DFT results

Crystal & System & Functional & Remark & Energy of the transition state relative to the gas-phase reactant [eV] \\
\hline
CH$_{3}$OH* → CH$_{3}$O* + H* on Ru(10$\bar{1}$5) precovered with 5.9 C$_{2}$H$_{5}$/nm² & A = 1.35 nm² & optB88-vdW//rev-vdW-DF2 & the same calculation in rev-vdW-DF2 missed its lab check on clean surfaces' barriers; the layer has a lower arrangement that the search missed; the search may have missed a lower arrangement of the layer; any barrier to entering the layer is left out & 0.09 \\